{"compound": "gaseous SOCl2", "system": "name: thionyl chloride", "method": "ωB97M-V//ωB97X-D3(BJ)", "adiabatic electron affinity EA_ad [eV]": 2.44}
{"compound": "gaseous Ni(C2H4)", "system": "name: (ethylene)nickel", "method": "CCSD(T)//ωB97X-D3(BJ)", "remark": "not checked against measurements; more diffuse functions might bind the anion more", "adiabatic electron affinity EA_ad [eV]": 0.31, "anion VDE [eV]": 0.29}
{"compound": "gaseous i-C3F7CN", "system": "name: heptafluoroisobutyronitrile", "method": "B2GP-PLYP-D3(BJ)//ωB97X-D3(BJ)", "remark": "not checked against measurements", "AEA (highly stretched anion) [eV]": 1.25, "E(neutral) − E(anion) at the optimised anion geometry (strongly stretched) [eV]": 3.76}
{"compound": "gaseous In(allyl)Me", "system": "name: (allyl)(methyl)indium", "method": "r2SCAN-D4//ωB97X-D3(BJ)", "remark": "not checked against measurements; a structure keeps a stray imaginary mode", "adiabatic electron affinity EA_ad [eV]": 1.59, "anion VDE [eV]": 1.96}
{"compound": "gaseous GaO", "system": "name: gallium monoxide", "method": "CCSD(T)//ωB97X-D3(BJ)", "adiabatic electron affinity EA_ad [eV]": 2.64}
{"compound": "gaseous CH3CHNC(CH3)NHCH(CH3)2", "method": "ωB97M-V//ωB97X-D3(BJ)", "remark": "not checked against measurements", "adiabatic electron affinity EA_ad [eV]": 0.00}
{"compound": "gaseous B", "system": "name: boron atom", "method": "ωB97M-V//ωB97X-D3(BJ)", "remark": "not checked against measurements", "adiabatic electron affinity EA_ad [eV]": 0.32}
{"compound": "gaseous SiF3(OSiH3)", "system": "name: trifluoro(siloxy)silane", "method": "PBE0-D3(BJ)//ωB97X-D3(BJ)", "remark": "not checked against measurements; the ion is at best metastable", "adiabatic electron affinity EA_ad [eV]": -0.37, "anion VDE [eV]": 2.19}